Calculated properties

formula, system, method, remark, reactant complex energy with respect to the isolated molecule and the empty glass [eV]
regular-density glassy SiO2 (structure created by bond switching), "reaction Si-O + H2 → Si-H + H-O of one molecule with one Si-O bond, one site chosen for a low-lying TS, d(Si–O) = 1.62 Å, ∠Si–O–Si = 122°, 4 O on the attacked Si, 2 Si on the leaving O", r2SCAN on r2SCAN+rVV10 geometries, not checked against measurements; the glass is a bond-switching model, -0.02